Task: estimate the r²SCAN+rVV10 result for the band of the O-H stretch of OH bonded to C and Hf (one mode per cell) at the reacting site after the step O-HfCl3* + glycol → O-HfCl2(OCH2CH2OH)* + HCl (earlier: HfCl4 binds at O-H and loses Cl as HCl) on α-cristobalite SiO2(101) with 4.9 single silanols per nm² (1.6 nm² cell) (remark: such values missed their lab check in r2SCAN+rVV10; the product may have lower forms).
Answer: harmonic frequency ω 3769 1/cm, anharmonicity-corrected wavenumber (Morse model) 3581 1/cm and harmonic wavenumber with deuterium substituted for hydrogen 2745 1/cm

Q: What does DFT (PBEsol) give for the band of the Mo-Cl stretch of Cl bonded to Mo (mixed with the In-O stretch of OH bonded to Ga and In; one mode per cell) at the reacting site before the step O-H* + O-MoO2Cl* → (O)2MoO2* + HCl (earlier: MoO2Cl2 binds at O-H and loses Cl as HCl) on amorphous InGaZnO4 with a surface OH density of 6.9 nm⁻² (supercell cross-section 1.2 nm²) (remark: such values missed their lab check in r2SCAN+rVV10; one small patch, and a learned potential made the glass; less sure, as it couples to atoms that were held)?
A: The harmonic frequency ω is 397 1/cm.

Task: estimate the DFT (PBEsol) result for the band of the umbrella of CH3 bonded to Al (one mode per cell) at the reacting site after the step AlMe2(OiPr) → AlMe(OiPr)* + Me* on clean Mo(110) surface (supercell cross-section 1.1 nm²) (remark: such values missed their lab check in r2SCAN+rVV10; the product may have lower forms).
Answer: harmonic frequency ω 1131 1/cm

Q: What does rev-vdW-DF2 give for the band of the N-C stretch of CH2 bonded to C and N (mixed with the C-C stretch of CH3 bonded to C; the lower in wavenumber of 2 such; one mode per cell) at the reacting site after the step O-H* + Hf(NEtMe)4 → O-Hf(NEtMe)3* + HNEtMe on Si(100)-(2×1) surface made up of H–Si–Si–OH dimers with all OH groups on one side of the row (supercell cross-section 1.2 nm²) (remark: the product may have lower forms)?
A: The harmonic frequency ω is 855 1/cm.